Simulation summary

GW (G₀W₀@r²SCAN) run on trigonal W₂SSe₃ (#156) finished: computed widest DOS gap near the Fermi level EF = 1.135 eV, computed energy separation between the highest filled and lowest empty states = 1.135 eV
HSE06 run on monoclinic CsRbIn₂O₂ (cesium rubidium indium oxide) (#8), (010)-oriented surface, 3.6 Å film (remark: doubtful: the cells may differ in a second way, such as a distortion that only some of them made, so their differences needn't come from the stated change) finished: computed min. direct gap = 2.283 eV
PET-MAD-S 1.6+D3(BJ) (machine-learned potential) run on Nb3VS10 (Pm) finished: enthalpy of formation = -0.82 eV atom⁻¹
LDA run on tetragonal Hf₃ZrMn₂ intermetallic (#123), v_Hf× (4-fold site), 24-atom cell, from the pure elements (remark: doubtful: it includes the strain energy of another functional's geometry) finished: defect formation enthalpy ΔHf = 3.65 eV
rev-vdW-DF2 run on trigonal ZrTi₂Te₆ (zirconium titanium telluride) (#162) finished: density of electronic states g(E) within roughly 0.4 eV on either side of the Fermi level = 0.508 states/eV per atom
PBEsol run on MgZr2N (R3m) (remark: without LO-TO splitting) finished: highest phonon wavenumber at q = 0 (without LO–TO splitting) = 530 cm^-1
HSE06 run on Ce4Rh12Si (Im-3m), neutral Si-on-Rh antisite (12-fold site), 34-atom cell finished: density of electronic states g(E) within roughly 0.4 eV on either side of the Fermi level = 0.546 states/eV per atom
MVS run on MoSi2-type Au₂Al(100), 8.3 Å film finished: work function = 4.45 eV
PBEsol+DMFT run on trigonal Pt₂NiTe₆ (platinum nickel telluride) (#162) finished: maximum PM-phase persistent d-shell moment = 0.140 μ_B, max. d-shell μ_inst = 1.030 μ_B, quasiparticle mass renormalisation = 1.123
optB86b-vdW run on tetragonal MoCrPt₁₄ intermetallic (#123) finished: density of electronic states g(E) within roughly 0.4 eV on either side of the Fermi level = 1.238 states/eV per atom, maximum atom-resolved spin moment = 0.000 μ_B
LAK run on SrMg2P2 (P-3m1), (11-20) surface, 12.8 Å film finished: valence band maximum below the vacuum level = 4.59 eV
PBEsol run on cubic Cs₂PtF₆ (cesium platinum fluoride) (#225), (110)-oriented surface, 12.7 Å film finished: E_surf = 0.14 J/m2
r2SCAN run on rhombohedral Lu₆RuO₁₂ (lutetium ruthenium oxide) (#148) finished: density of electronic states g(E) within roughly 0.4 eV on either side of the Fermi level = 0.418 states/eV per atom, degree of spin polarisation around EF = 45.38 %, maximum atom-resolved spin moment = 1.511 μ_B
HSE06 run on Li2Sb (P31c), Cd substituting for Li (13-fold site), 1 in 36 finished: substitutional energy = 0.94 eV
BLYP run on LaScPd2Ga2 (P-3m1) finished: density of electronic states g(E) within roughly 0.2 eV on either side of the Fermi level = 0.746 states/eV per atom
PBEsol run on monoclinic Zr₂Nb₃TaGe₄ (zirconium niobium tantalum germanide) (#6) finished: volume = 17.1 Å3/atom
HSE06+D3 run on Sn2SSe3 (Cm) finished: computed min. direct gap = 1.710 eV
PBEsol run on monoclinic Mg₆InGa₅ intermetallic (#12) finished: volume = 19.1 Å3/atom
PET-OMAD-S (machine-learned potential) run on tetragonal Y₂Pt₃CuGe₄ (yttrium platinum copper germanide) (#115), Y_Pt× (5-fold site), 30-atom cell, from the pure elements finished: defect formation enthalpy ΔHf = 2.69 eV
PBEsol run on orthorhombic Ca₂YAu₃ intermetallic (#65) finished: density of electronic states g(E) within roughly 0.4 eV on either side of the Fermi level = 0.588 states/eV per atom
PBEsol run on tetragonal PaCl₄ (protactinium chloride) (#141), (001)-oriented surface, 5.6 Å film finished: maximum atom-resolved spin moment = 1.105 μ_B
PBEsol run on TiAlN2 (I-42d), Zn substituting for Al, 1 in 8 finished: density of electronic states g(E) within roughly 0.4 eV on either side of the Fermi level = 0.499 states/eV per atom
TASK run on monoclinic K₂PdZnCdCl₈ (#8) (remark: doubtful) finished: electron band mass = 3.54 mₑ
HSE06 run on AgIBr2 (C2/m), (100) surface, 11.0 Å film finished: computed min. direct gap = 1.561 eV